DFT results

sapphire (Al2O3), Pt replacing Al, charge -2, spin 1/2, about C1 symmetry by PBEsol on HSE06 geometries (remark: this charge is never the stable one) => total spin population on the Al atoms 0.02 electrons, total spin population on the O atoms 0.32 electrons, total spin population on the Pt atoms 0.65 electrons
wurtzite AlN in P63mc, Na on Al's site, charge +2, spin 1, about C3v symmetry by PBEsol on HSE06 geometries (remark: the ground state is unsure; may be spin-contaminated) => total spin population on the Al atoms 0.04 electrons, total spin population on the N atoms 1.90 electrons, total spin population on the Na atoms 0.06 electrons